r2SCAN+rVV10 predicts that Rb3TlPu2Te6 (space group C2/m) has a volume of 38.8 Å³ per atom.

r2SCAN+rVV10 predicts that LiTlHgTe2 (space group #12) has a volume of 29.7 Å³ per atom.

r2SCAN gives Ba2PbF8 (space group #8) a volume of 15.6 Å³ per atom.

r2SCAN gives Ni5Ir2GaSi2 (space group #127) a volume of 11.9 Å³ per atom.

r2SCAN predicts that Mn12P7 (space group P-6) has a volume of 12.1 Å³ per atom.

r2SCAN+rVV10 predicts that Sn2BiSb2 (space group #166) has a volume of 29.7 Å³ per atom.

r2SCAN+rVV10 gives TaOAt2 (space group C2/m) a volume of 28.5 Å³ per atom.

r2SCAN+rVV10 gives Ba6PN2F3 (space group #12) a volume of 24.5 Å³ per atom.

r2SCAN+U+rVV10 gives VBr4 (space group P-42m) a volume of 33.5 Å³ per atom.

r2SCAN+rVV10 gives Rb3Sr2UTe6 (space group #12) a volume of 39.9 Å³ per atom.

r2SCAN gives Ag2PdF5 (space group Immm) a volume of 14.1 Å³ per atom.

r2SCAN gives Sr4Zn2GaSi5 (space group P-6m2) a volume of 23.7 Å³ per atom.

r2SCAN gives Sc2Ag3Au (space group P4mm) a volume of 18.5 Å³ per atom.

r2SCAN gives Ba4PtAg3 (space group #25) a volume of 34.4 Å³ per atom.

r2SCAN gives Ca2AgGa2 (space group #12) a volume of 23.7 Å³ per atom.

r2SCAN+U predicts that KCu2H3P2O8F2 (space group #12) has a volume of 11.0 Å³ per atom.